Calculated properties

We ran GGA-PBE on the neutral point defect Si_Pt in Pt2Si3 (P63/mmc, no. 194) (30-atom supercell) and found that its N(E) within ~0.4 eV of EF is 0.302 states/eV per atom.
We ran WC on the point defect B_C (site 1 of 3) in SnSi4C3Ge2 (Cm, no. 8) (11.1% B-doped) and found that its N(E) within ~0.4 eV of EF is 0.176 states/eV per atom.
We ran r²SCAN on Lu2FeAl3 (R-3m, no. 166) and found that its N(E) within ~0.4 eV of EF is 0.663 states/eV per atom, its spin polarization around the Fermi energy is -13.19 % and its largest on-site spin moment is 2.695 μ_B.
When the neutral point defect Zr_i in ZrPtSe3Te (P3m1, no. 156) (24-atom supercell) is calculated with r²SCAN+rVV10, the N(E) within ~0.4 eV of EF is 0.454 states/eV per atom.